Simulation summary

## InGaZnO4 quenched into the amorphous state at 270 K ps⁻¹, In atom (with a share of the trapped electrons; neighbours O at 2.16, 2.22, 2.23 and 2.34 Å; nearest metal Zn at 2.61 Å; 1.88 Å from the defect) at an O vacancy holding one H (charge -1; as H on metal; the missing O was bonded to 2 In and 1 Ga; nearest metals Zn at 1.5 Å, In at 1.9 Å, Zn at 2.1 Å, Zn at 2.6 Å and Ga at 3.0 Å)
HSE06 ΔSCF on r²SCAN geometries results
remark: not checked against measurements; a learned potential made the glass; metals trap two of the electrons, and in HSE06 such forms are almost never as stable as charge +1; includes a lasting rearrangement of the glass; without the cell's charged background, about 0.2 eV higher per unit of positive charge
In 3d BE shift vs. mean In BE of the defect-free film: -0.13 eV